{"compound": "the reaction NH3* → NH2* + H* on Mo(321) precovered with 7.2 Cl per nm²", "system": "1.11 nm² cell", "method": "rev-vdW-DF2", "remark": "this method missed its lab check on clean surfaces' barriers", "reaction barrier measured from the adsorbed reactant [eV]": 1.00, "activation energy of the reverse reaction from the separately adsorbed products [eV]": 1.72, "ΔE_TS relative to the clean surface (gas-phase reference for both) [eV]": 0.37}
{"compound": "elementary step AlH3(N(CH3)3)(ads) → AlH3(ads) + N(CH3)3(ads) on Ir(111) bearing a Cl precoverage of 6.8 nm⁻²", "system": "1.03 nm² cell", "method": "optB88-vdW//rev-vdW-DF2", "remark": "the same calculation in rev-vdW-DF2 missed its lab check on clean surfaces' barriers; an adsorbed state may be short-lived; it may split as it lands; only an estimate, as no saddle converged", "reaction barrier measured from the adsorbed reactant [eV]": 2.03}
{"compound": "reaction Ru(acac)3* → Ru(acac)2* + acac* on Al-terminated RuAl(100) precovered with 4.3 C2H5 per nm²", "system": "1.61 nm² cell, acac: acetylacetonate", "method": "rev-vdW-DF2", "remark": "this method missed its lab check on clean surfaces' barriers; a lower path may have been missed; only an estimate, as no saddle converged", "reaction barrier measured from the adsorbed reactant [eV]": 1.85, "E_TS relative to the gas-phase reactant [eV]": 1.06}
{"compound": "reaction SiH3N(CH3)2* → N(CH3)2* + SiH3* on Si-terminated TaSi2(10-12) precovered with 3.9 N(CH3)2 per nm²", "system": "1.53 nm² cell", "method": "r²SCAN+rVV10//rev-vdW-DF2", "remark": "the same calculation in rev-vdW-DF2 missed its lab check on clean surfaces' barriers; an adsorbed state may be short-lived; it may split as it lands; the barrier may be far too high, as the path may not begin at the reactant's lowest pose; the layer rearranges into a higher form than its reference, and a lower one may exist; a lower path, on which other bonds change too, may exist", "reaction barrier measured from the adsorbed reactant [eV]": 1.17}
{"compound": "the reaction SiHN(CH3)2* → SiN(CH3)2* + H* on Sc/Si-terminated ScSi(010) (axes c < a < b)", "method": "r²SCAN+rVV10//rev-vdW-DF2", "remark": "the same calculation in rev-vdW-DF2 missed its lab check", "reaction barrier measured from the adsorbed reactant [eV]": 0.49}
{"compound": "the reaction C2H5* → CH3* + CH2* on Si-terminated HfSi(210) (axes b < c < a)", "method": "optB88-vdW//rev-vdW-DF2", "remark": "the same calculation in rev-vdW-DF2 missed its lab check", "reaction barrier measured from the adsorbed reactant [eV]": 1.34}
{"compound": "reaction Ru(cymene)(chd)* → Ru(cymene)* + chd* on Ru(10-15) precovered with 0.6 cymene per nm²", "system": "1.69 nm² cell, chd: 1,3-cyclohexadiene, cymene: p-cymene", "method": "optB88-vdW//rev-vdW-DF2", "remark": "the same calculation in rev-vdW-DF2 missed its lab check on clean surfaces' barriers; an adsorbate's ring lies on the surface, and has nearly left its metal; it may split as it lands; the barrier may be far too high, as the path may not begin at the reactant's lowest pose; the layer rearranges into a higher form than its reference, and a lower one may exist; close to its periodic image, so may depend on the cell's size; the search may have missed a lower arrangement of the layer", "reaction barrier measured from the adsorbed reactant [eV]": 0.99}
{"compound": "CHCC(a) → CHC(a) + C(a), HfN(100), Hf/N termination", "method": "optB88-vdW//rev-vdW-DF2", "remark": "the same calculation in rev-vdW-DF2 missed its lab check; the barrier may be too low, as DFT didn't follow the whole path; a much lower path may exist", "reaction barrier measured from the adsorbed reactant [eV]": 2.03}
{"compound": "reaction Cu(Me-amd)* → Cu(CH3NC(CH3)NCH2)* + H* on Al-terminated θ-CuAl2(001) precovered with 16.4 H per nm²", "system": "1.46 nm² cell, Me-amd: N,N'-dimethylacetamidinate", "method": "RPBE//rev-vdW-DF2", "remark": "the surface itself rearranges; the layer rearranges into a higher form than its reference, and a lower one may exist; an adsorbed state may be short-lived; it may split as it lands; the barrier may be too high, as the path starts above the reactants' lowest state; the search may have missed a lower arrangement of the layer; may include a further rebuilding of the surface", "reaction barrier measured from the adsorbed reactant [eV]": 2.07}
{"compound": "elementary step cyclo[C(CH2CH3)(SiCl2)CHCHCHCH]* → C5H4Et* + SiCl2* on the CoSi2(110) surface terminated by both cobalt and silicon", "method": "rev-vdW-DF2", "remark": "this method missed its lab check", "reaction barrier measured from the adsorbed reactant [eV]": 0.72}
{"compound": "SiI3* dissociation to SiI2* and I* on NiSi(010) with mixed Ni/Si termination (indexed with b < a < c)", "method": "RPBE//rev-vdW-DF2", "remark": "an adsorbate has partly split", "reaction barrier measured from the adsorbed reactant [eV]": 0.13}
{"compound": "surface reaction MoO2Br2_ad → MoOBr2_ad + O_ad on Si-terminated Mo3Si(110) in the presence of 7.4 coadsorbed Cl per nm²", "system": "1.35 nm² cell", "method": "r²SCAN+rVV10//rev-vdW-DF2", "remark": "the same calculation in rev-vdW-DF2 missed its lab check on clean surfaces' barriers; the layer rearranges into a higher form than its reference, and a lower one may exist; the saddle has no imaginary mode on a rigid slab", "reaction barrier measured from the adsorbed reactant [eV]": 0.54}